DFT results

| compound | symmetry | method | m_e* along b [mₑ] | m_e* at 8° from c [mₑ] | effective mass of conduction electrons along a direction inclined 8° to the reciprocal lattice vector a* [mₑ] |
|---|---|---|---|---|---|
| Ac2MgTiS6 | C2/m | r2SCAN meta-GGA | 0.72 | 1.1 | 6.0 |